HgZnSe2 (R3m); r²SCAN+rVV10; mean Hg Bader volume: 25.9 Å^3; mean Zn Bader volume: 15.3 Å^3; mean Se Bader volume: 30.5 Å^3